First-principles data

hydroxylated monoclinic HfO2(-111), with 2.3 terminal OH and 2.3 bridging OH per nm², after replacing 0.8 OH per nm² by F, reaction OH(surface) + HF(g) → F(surface) + H2O(g), 1.31 nm² cell by rev-vdW-DF2//r²SCAN+rVV10 (remark: not checked against measurements) -> mean energy of reaction for building up this coverage from zero -0.53 eV
I adsorbed on clean Pt(111), coverage 5.0 nm⁻², reaction I(g) → I(surface), 0.80 nm² supercell by RPBE//r²SCAN+rVV10 (remark: r2SCAN+rVV10 missed its lab check; r2SCAN+rVV10's magnetism here may be an artefact) -> mean energy of reaction for building up this coverage from zero -1.93 eV
Si(100)-p(2×2) + 13.5 Br/nm², adsorbed on the bare buckled-dimer surface, reaction 1/2 Br2(g) → Br(surface), 1.18 nm² supercell by r²SCAN+rVV10 (remark: this method missed its lab check on metals; a rebuilt layer, which a real surface needn't reach) -> mean energy of reaction for building up this coverage from zero -1.76 eV, mean ΔE$_{rxn}$ from 10.2 nm⁻² up to this coverage -1.25 eV
O adsorbed on clean Ru(10$\bar{1}$0), coverage 2.2 nm⁻², reaction H2O(g) → O(surface) + H2(g), 0.92 nm² supercell by rev-vdW-DF2//r²SCAN+rVV10 (remark: r2SCAN+rVV10 missed its lab check; r2SCAN+rVV10's magnetism here may be an artefact) -> mean energy of reaction for building up this coverage from zero -0.47 eV
N adsorbed on clean NiAl(110), coverage 13.0 nm⁻², reaction N(g) → N(surface), 0.92 nm² supercell by rev-vdW-DF2//r²SCAN+rVV10 (remark: r2SCAN+rVV10 missed its lab check; a rebuilt layer, which a real surface needn't reach) -> mean energy of reaction for building up this coverage from zero -5.74 eV
initially bare Cu(110), after adsorbing 1.4 N per nm², reaction 1/2 N2(g) → N(surface), 0.72 nm² cell by RPBE//r²SCAN+rVV10 (remark: r2SCAN+rVV10 missed its lab check) -> mean energy of reaction for building up this coverage from zero 1.31 eV
initially bare β-Si3N4(10-10), after replacing 3.0 N per nm² by 3 Cl each, reaction N(surface) + 3 HCl(g) → 3 Cl(surface) + NH3(g), 1.32 nm² cell by (RPA+rSE)@PBEsol//r²SCAN+rVV10 (remark: not checked against measurements; a rebuilt layer, which a real surface needn't reach; this coverage is unstable against its neighbours, or a lower structure was missed) -> mean energy of reaction for building up this coverage from zero -3.70 eV
Cl adsorbed on clean InP(110), coverage 16.3 nm⁻², reaction 1/2 Cl2(g) → Cl(surface), 1.47 nm² supercell by rev-vdW-DF2//r²SCAN+rVV10 (remark: r2SCAN+rVV10 missed its lab check on metals; a rebuilt layer, which a real surface needn't reach) -> mean energy of reaction for building up this coverage from zero -1.46 eV, mean ΔE$_{rxn}$ from 12.2 nm⁻² up to this coverage -1.09 eV
(111)-oriented bixbyite-phase In$_2$O$_3$ with HBr adsorbed on its previously bare surface at an areal density of 5.1 nm⁻², reaction HBr(g) → HBr(surface, split or whole), 1.78 nm² supercell by HSE06//r²SCAN+rVV10 (remark: not checked against measurements; a rebuilt layer, which a real surface needn't reach) -> mean energy of reaction for building up this coverage from zero -1.73 eV, mean ΔE$_{rxn}$ from 3.4 nm⁻² up to this coverage -1.25 eV
Si0.5Ge0.5(100), with OH on each dimer's Si and H on its Ge, on alternate sides of the row, after replacing 0.8 OH per nm² by F, reaction OH(surface) + 1/2 F2(g) → F(surface) + 1/2 O2(g) + 1/2 H2(g), 1.23 nm² supercell by HSE06//r²SCAN+rVV10 (remark: r2SCAN+rVV10 missed its lab check on metals; one random arrangement of the alloy) -> mean energy of reaction for building up this coverage from zero -0.70 eV
initially bare cubic TaN(100), after adsorbing 5.2 Cl per nm², reaction HCl(g) → Cl(surface) + 1/2 H2(g), 0.77 nm² cell by RPBE//r²SCAN+rVV10 (remark: not checked against measurements; r2SCAN+rVV10's magnetism here may be an artefact; the starting surface has a lower form) -> mean energy of reaction for building up this coverage from zero -1.41 eV
initially clean amorphous Al$_2$O$_3$ after adsorption of 9.9 HCl/nm², reaction HCl(g) → HCl(surface, split or whole), 1.11 nm² supercell by r²SCAN+rVV10 (remark: not checked against measurements; a rebuilt layer, which a real surface needn't reach; one patch of a glass that a learned potential made) -> mean energy of reaction for building up this coverage from zero -1.12 eV, mean ΔE$_{rxn}$ from 7.2 nm⁻² up to this coverage -0.59 eV